Computed values

vdW-DF-cx predicts that ordered In₀.₅Ga₀.₅As₀.₂₅P₀.₇₅ in Imm2 (P = 0.5 GPa) has a calculated energy band gap of 0.00 eV.
rSCAN gives yttrium tantalate (YTaO₄) in P4̄m2 a calculated energy band gap of 2.81 eV. In the lab, YTaO4 (phase not stated) shows an optical gap of 5.0 eV (luminescence excitation spectrum).
HSE06@PBE predicts that Ruddlesden-Popper Sr₂ZrO₄ in I4/mmm (P = 12 GPa) has a calculated energy band gap of 5.21 eV.
DFT-PBEsol gives silicon dioxide (SiO₂) in P1 a calculated energy band gap of 5.73 eV. Experiment gives SiO2 (amorphous) a band gap of 8.8 eV (photoconductivity threshold taken as the gap).